With transition-state theory on rev-vdW-DF2//r²SCAN+rVV10, we obtain for the reaction Ru(dmbd)(CO)3 → C9H9O3Ru* + H* (by C-H scission; Ru(dmbd)(CO)3 = tricarbonyl(2,3-dimethylbutadiene)ruthenium) on clean (001) surface of C54-TiSi2 (1.57 nm² cell, gas at 10 Pa) (remark: this method missed its lab check on sticking probabilities; other bonds change too; the slab has a lower form) an activation energy for reaction out of the adsorbed state from the Arrhenius equation at 250 °C of 0.97 eV, a log10(k/s⁻¹) from the adsorbed state at 250 °C of 2.2, a log10(k_−1/s⁻¹) for the reverse step at 250 °C of 9.8 and a log10 of the reaction probability at 250 °C of 0.0.

Calculations on the reaction O-H* + Hf(MeCp)2Me(OMe) → O-Hf(MeCp)2Me* + MeOH (Hf(MeCp)2Me(OMe) = methoxo(methyl)bis(methylcyclopentadienyl)hafnium) at a full inhibitor layer of bis(dimethylamino)dimethylsilane (bound by SiMe2(NMe2)2 + H* → SiC4H12N* + C2H7N; 1.7 per nm²), less one molecule per cell, on a-HfO2 (6.7 OH/nm²) (1.19 nm² cell) with ωB97M-V//r²SCAN+rVV10 (remark: not checked against measurements; one patch of a glass that a learned potential made) yield a transition-state energy relative to the separated reactants of -0.53 eV, an activation barrier from the adsorbed state of 1.02 eV, a change in transition-state energy on inhibition, inhibited minus uninhibited, most favourable site on each surface of 0.22 eV and a reaction energy to the fully separated products, referenced to the separated reactants of -0.39 eV.

Calculations on an O vacancy near the interface of amorphous HfO2 on amorphous In2O3 (0.6 Å into the amorphous In2O3 from interface 1, total charge +1, reaction: H in the O vacancy → the vacancy + H on a nearby anion) with HISS + transition-state theory with a kT/h prefactor (remark: one path at one site in one model; an end point may not be fully relaxed; not checked against measurements) yield a log10 of the ZPE-corrected forward rate constant in s⁻¹ at 125 °C of -3.9 and a log10 of the ZPE-corrected forward rate constant in s⁻¹ at 400 °C of 3.2.

Calculations on a single Ru adatom on free-standing monolayer h-BN with one B monovacancy under 2% biaxial tensile strain with RPBE on r²SCAN+rVV10 geometries (remark: the same calculation in r2SCAN+rVV10 missed its lab check) yield an E_bind at the most favourable binding site, free-atom reference, positive when bound of 8.26 eV, a ΔETS for atom permeation, referenced to the gas-phase atom of -6.47 eV, an energy relative to an adatom on the pristine sheet at its deepest site of -7.72 eV and an ETS for penetration vs. adatom on the pristine sheet of -5.94 eV.

Calculations on the (111) twin interface in NiSi (MnP type) with RPBE (remark: not checked against measurements) yield a σGB (grain boundary energy) of 0.652 J m⁻².

With ωB97M-V//ωB97X-D3(BJ), we obtain for HCOF⁻ formation by electron attachment to gas-phase CH2FO with loss of a neutral hydrogen atom (parent molecule: fluoromethoxy radical) (remark: not checked against measurements) a thermodynamic threshold (T = 0 K) of 1.07 eV.

Calculations on tricarbonyl(trimethylenemethane)ruthenium adsorbed on a full inhibitor layer of pentanenitrile (bound by BuCN → C5H8N* + ½ H2; 2.5 per nm²), less one molecule per cell, on clean (0001) surface of ruthenium (1.57 nm² cell) with transition-state theory on rev-vdW-DF2//r²SCAN+rVV10 (remark: not checked against measurements; with estimated vibrations) yield an Arrhenius activation energy for molecular desorption (250 °C) of 2.84 eV, a decadic logarithm of the molecular desorption rate constant in s⁻¹ at 150 °C of -15.7, a decadic logarithm of the molecular desorption rate constant in s⁻¹ at 250 °C of -9.2 and a decadic logarithm of the molecular desorption rate constant in s⁻¹ at 350 °C of -4.8.

Calculations on ZrCl4 adsorbed on the hydroxylated (0001) surface of wurtzite ZnO with 5.6 bridging OH per nm² (coverage 0.92 per nm², intact) with r²SCAN+rVV10 (remark: the slab has an unscreened polarization field; a bond of the surface opens) yield a slab deformation energy of 3.34 eV, an E_def(adsorbate) of 2.36 eV, an interaction energy of the deformed adsorbate and surface of -9.61 eV, a nonlocal vdW term of the adsorption energy of -0.54 eV, an adsorption ΔZPE of 0.03 eV and a largest harmonic wavenumber of the adsorbed species of 798 1/cm.

With r²SCAN (VASP), we obtain for Bi on Ge's site at the intrinsic stacking fault on (111) in Ge (Fd-3m) (charge +1) (remark: not checked against measurements) an E_seg at the site nearest the fault plane, negative for binding of -0.078 eV.

With r2SCAN, we obtain for wurtzite AlN co-doped with Mg (16.7% of cation sites) and Hf (16.7% of cation sites) ((0001) film at +1% biaxial strain, one quasi-random Al32Mg8Hf8N48 cell) (remark: the same calculation in r2SCAN+rVV10 missed its lab check) a thickness-extensional coupling factor squared, k_t² of 23.0 %.

With PBEsol, we obtain for the band of the Si-O stretch of OH bonded to Si (mixed with the motion of the slab's own bonds; 3 modes per cell) at the reacting site before the step O-H* + Si(nPr)(OMe)3 → O-Si(nPr)(OMe)2* + MeOH on amorphous SiO2 with a surface OH density of 4.1 nm⁻² (1.5 nm² cell) (remark: such values missed their lab check in r2SCAN+rVV10; one small patch, and a learned potential made the glass; less sure, as it couples to atoms that were held) an intensity-weighted centroid of the harmonic frequencies of 928 1/cm.

Calculations on tetragonal GaRh5Sc2B2 (P4/mbm) (r2SCAN structure) with r²SCAN + Boltzmann transport with a constant mean free path (remark: this method missed its lab check; so anisotropic that a polycrystal's value can lie far from the mean) yield a low-field Hall coefficient R0 for H ∥ a at T = 295 K of 13.6 ×10⁻¹⁰ m³/C, a low-field ordinary RH (295 K, H ∥ c) of 12.7 ×10⁻¹⁰ m³/C and an ordinary RH at 295 K (low-field limit, directional average, negative if electron-like) of 13.3 ×10⁻¹⁰ m³/C.

Calculations on C at an interstitial site (C(i)) in orthorhombic AlHf (Cmcm) with r²SCAN + defect scattering theory (remark: not checked against measurements) yield an isotropic average of the dilute-limit defect resistivity per at.% of 13.9 μΩ cm per at.%, an a-axis residual resistivity per atomic percent in the dilute limit of 7.94 μΩ cm per at.%, a dρ_0,b/dc (c → 0) of 18.5 μΩ cm per at.% and an out-of-plane (c-axis) residual resistivity per at.%, dilute limit of 15.3 μΩ cm per at.%.

With RPBE + transition-state theory with r²SCAN vibrations, we obtain for tetragonal niobium trialuminide (I4/mmm) (stoichiometric crystal, D022 structure) (remark: the same calculation in r2SCAN missed its lab check on diffusion in compounds; leaves out a mechanism that could be faster; a lower path may exist) a diffusion activation energy Q in the c direction at 300 °C for net transport of entire formula units (not tracer diffusion) of 4.56 eV, a log10 Dc of whole formula units (Dc in cm²/s, net transport along c, not tracer) at 100 °C of -60.7, a log10 Dc of whole formula units (Dc in cm²/s, net transport along c, not tracer) at 300 °C of -39.2 and a log10 Dc of whole formula units (Dc in cm²/s, net transport along c, not tracer) at 400 °C of -33.3.

With PBEsol, we obtain for the vacancy left by removing one Ti atom from the Si/Ti-terminated (10-10) surface of Mn5Si3-type Ti5Si3 (ideal cut, lowest-energy termination) (remark: not checked against measurements) an effective energy of formation at 300 °C with respect to the bulk stoichiometric crystal of 1.77 eV.

With harmonic transition-state theory on RPBE//rev-vdW-DF2, we obtain for the reaction RhCp(CO)2* + O* → RhCp(CO)* + CO2* on Rh(211) (remark: a bond is so stretched that an adsorbate may be little more than its pieces; the saddle is only one stage's, and another may be higher; the barrier may be far too high, as the path may not begin at the reactant's lowest pose; DFT didn't follow the whole path) a log10 of the forward rate constant in s⁻¹ at 200 °C, per site at unit coverages of -8.4, a log10 of the forward rate constant in s⁻¹ at 300 °C, per site at unit coverages of -4.7 and a log10 of the forward rate constant in s⁻¹ at 400 °C, per site at unit coverages of -2.2.

Calculations on Ba on In's site in bixbyite In2O3 (Ia-3) (on the 8a site with 6 O neighbours at a mean 2.18 Å, in the growth that favours it most, with chemical potentials relative to the elements of -4.82 eV for Ba and -2.98 eV for In) with r²SCAN with HSE06 band edges + a polaron self-interaction correction (remark: not converged with the cell's size; not checked against measurements) yield a ΔEf(q = 0) with the Fermi energy at the VBM of 3.35 eV.

Calculations on the reaction N-H* + InMe3 → N-InMe2* + CH4 (first ligand exchange) on Si(100)-(2×1), NH2 + H on every dimer, non-alternating (all NH2 on the same side of the dimer row) (1.18 nm² cell) with r²SCAN+rVV10 yield a transition-state interatomic distance of the H–C bond made in the reaction of 1.51 Å, a transition-state interatomic distance of the In–N bond made in the reaction of 2.31 Å, a d(N–H) at the TS (bond cleaved) of 1.22 Å, a d(In–C) at the TS (bond cleaved) of 2.55 Å and a lower bound on the magnitude of the imaginary frequency at the transition state of 1131 1/cm.

Calculations on the cubic copper (5 5 7) surface (Fm-3m) (unreconstructed, vicinal to (111)) with RPBE on rescaled PBEsol geometries (remark: not checked against measurements) yield a surface energy per unit area of 1.2 J m⁻². As measured, Cu (Fm-3m) has a mean surface energy of 1.65 J/m².

Calculations on an unsupported (001) nanosheet comprising 4 cationic layers of t-Hf0.5Zr0.5O2 (P42/nmc) (indexed on a 3.6 × 3.6 × 5.2 Å cell, Hf and Zr in alternate planes, bare) with HSE06 on r²SCAN+rVV10 geometries (remark: this method missed its lab check; it may have no barrier to the lower form; only metastable; the k-mesh can miss a band edge) yield an average bulk-referenced IP of the two surfaces of 8.81 eV.

With DD-r²SCAN, we obtain for a Se-for-N substitution (Se(N)) in β-silicon nitride (on the N site with 3 Si neighbours at a mean 1.73 Å, net spin 0 μB at charge +1 and 1 μB at charge 0, in a metastable form at charge +1) (remark: one charge is never the lowest (negative U)) a mass-weighted atomic displacement between the relaxed +1 and 0 charge states of 4.86 amu^½ Å and a largest atomic displacement between the +1 and 0 charge states of 0.78 Å.

With r²SCAN+rVV10 with spin–orbit coupling, we obtain for B interstitial inside the layer of free-standing monolayer 2H-MoS2 (remark: the same atoms are lower as another defect; such values missed their lab check) a (+/0) CTL above the VBM of 0.91 eV, a (+/0) CTL below the CBM of 0.82 eV, a (+1/0) charge transition level relative to the vacuum level of -5.21 eV, a (0/-) CTL above the VBM of 1.58 eV, a (0/-) CTL below the CBM of 0.15 eV and a (0/-1) charge transition level relative to the vacuum level of -4.54 eV.

With detailed balance with unit sticking on RPBE//rev-vdW-DF2, we obtain for WOI3/t-WSi2(112) (Si-terminated) (remark: the same calculation in rev-vdW-DF2 missed its lab check on binding energies; the surface itself rearranges; some starts fell apart, so it may be short-lived) a common logarithm of the desorption rate coefficient k_des in s⁻¹ at 200 °C of 0.9, a common logarithm of the desorption rate coefficient k_des in s⁻¹ at 300 °C of 4.1 and a common logarithm of the desorption rate coefficient k_des in s⁻¹ at 400 °C of 6.3.

Calculations on a Ga atom (neighbours O at 1.79, 1.84, 1.87 and 1.92 Å; nearest metal Ga at 3.16 Å; 2.33 Å from the defect) at interstitial H (charge +1; as a hydroxyl; nearest metals Ga at 2.3 Å, In at 2.7 Å, In at 2.8 Å, Ga at 2.8 Å and In at 3.0 Å) in amorphous InGaZnO4 with HSE06 ΔSCF on r²SCAN geometries (remark: not checked against measurements; a learned potential made the glass; without the cell's charged background, about 0.2 eV higher per unit of positive charge) yield a Ga 2p core-level binding energy shift relative to the Ga average in the defect-free film of 0.36 eV.